Crystal & Symmetry & System & Theory & Remark & Result \\
\hline
C-type scandium oxide & - & Er$_{\mathrm{Sc}}$, Wyckoff position 24d, coordinated by 6 O at an average distance of 2.12 Å & HSE06 hybrid DFT & this charge state isn't settled & distance from the Er atom to its nearest neighbour, O (charge +2) 2.15 Å; displacement of the Er atom from the lattice site (charge +2) 0.18 Å \\
PZT 50/50 (Pb$_2$ZrTiO$_6$) & R3m, rhombohedral & Er$_{\mathrm{Zr}}$ & HSE06 hybrid DFT & this charge state isn't settled & distance from the Er atom to its nearest neighbour, O (charge +3) 2.14 Å; displacement of the Er atom from the lattice site (charge +3) 0.24 Å; distance from the Er atom to its nearest neighbour, O (charge -1) 2.13 Å; displacement of the Er atom from the lattice site (charge -1) 0.14 Å \\